First-principles data

According to transition-state theory on rev-vdW-DF2//r²SCAN+rVV10, the reaction [C4H9O3P]H* + HfCp2Me2 → [C4H9O3P]Hf(C5H5)2Me* + CH4 (HfCp2Me2 = bis(cyclopentadienyl)dimethylhafnium) at a full inhibitor layer of butylphosphonic acid (bound by BuPO3H2 + OH* → PC4H10O3* + H2O; 3.4 per nm²), less one molecule per cell, on amorphous SiO2 with 4.1 OH per nm² (1.45 nm² cell, gas at 10 Pa) (remark: not checked against measurements; one patch of a glass that a learned potential made; the slab has a lower form; with estimated vibrations) has a log10(r_net / s⁻¹) per site at 150 °C, competing reactions neglected of -2.6, a log10(r_net / s⁻¹) per site at 250 °C, competing reactions neglected of -2.5 and a log10(r_net / s⁻¹) per site at 350 °C, competing reactions neglected of -2.5.

According to transition-state theory on HSE06-D3(BJ)//r²SCAN+rVV10, the reaction O-H* + HfCp2Me2 → O-Hf(C5H5)Me2* + CpH (HfCp2Me2 = bis(cyclopentadienyl)dimethylhafnium) on OH-terminated amorphous HfO2 (6.7 OH nm⁻²) (1.19 nm² cell, gas at 10 Pa) (remark: r2SCAN+rVV10 missed its lab check on sticking probabilities; one patch of a glass that a learned potential made; with estimated vibrations) has a log10(r_net / s⁻¹) per site at 150 °C, competing reactions neglected of -4.9, a log10(r_net / s⁻¹) per site at 250 °C, competing reactions neglected of -2.2, a log10(r_net / s⁻¹) per site at 350 °C, competing reactions neglected of -2.1 and a log10(r_net / s⁻¹) per site at 450 °C, competing reactions neglected of -2.2.

At the transition-state theory on rev-vdW-DF2//r²SCAN+rVV10 level, the reaction Hf(NEtMe)4 → C12H31HfN4* + H* (by C-H scission; Hf(NEtMe)4 = tetrakis(ethylmethylamido)hafnium) at a full inhibitor layer of 3-hexyne (bound by hexyne → C6H9* + ½ H2; 2.7 per nm²), less one molecule per cell, on clean (111) surface of copper (1.48 nm² cell, gas at 10 Pa) (remark: not checked against measurements; a product has no bond to the surface, and might desorb; assumes that the H is carried off; the inhibitors move aside, over an unknown barrier; with estimated vibrations) shows a log10(r_net / s⁻¹) per site at 150 °C, competing reactions neglected of -7.7, a log10(r_net / s⁻¹) per site at 250 °C, competing reactions neglected of -7.1 and a log10(r_net / s⁻¹) per site at 350 °C, competing reactions neglected of -6.6.

According to transition-state theory on optB88-vdW//r²SCAN+rVV10, the reaction Mo(CO)6 → Mo(CO)5* + CO* at a full inhibitor layer of butyltrihydroxysilane (bound by Si(nBu)(OH)3 → SiC4H11O3* + ½ H2; 5.4 per nm²), less one molecule per cell, on clean (110) surface of tungsten (1.48 nm² cell, gas at 10 Pa) (remark: not checked against measurements; from a constrained structure, not a true saddle; other bonds change too; the inhibitors move aside, over an unknown barrier; the product can fall back, so it assumes a further step that takes 1 s; the reference layer relaxed to a lower form; with estimated vibrations) has a log10(r_net / s⁻¹) per site at 150 °C, competing reactions neglected of -28.4, a log10(r_net / s⁻¹) per site at 250 °C, competing reactions neglected of -26.0 and a log10(r_net / s⁻¹) per site at 350 °C, competing reactions neglected of -24.3.